Simulation summary

Calculations on an ordered monolayer of the phosphonic acid C8H19O3P (R-PO(OH)2 → RPO3* + H2, R = octyl) on adsorbate-free Cu(111) surface (1-molecule cell, 4.55 molecules/nm²) with optB88-vdW on rev-vdW-DF2 geometries (remark: not checked against measurements; noisy by about 0.05 eV) yield a work function of the uncoated surface of 5.08 eV. Calculations on an ordered monolayer of the thiol C2H6S (R-SH → RS* + ½ H2, R = ethyl) on adsorbate-free Au(111) surface (1-molecule cell, 4.58 molecules/nm²) with r2SCAN+rVV10 on rev-vdW-DF2 geometries (remark: not checked against measurements; without the herringbone reconstruction) yield a work function of the uncoated surface of 5.25 eV.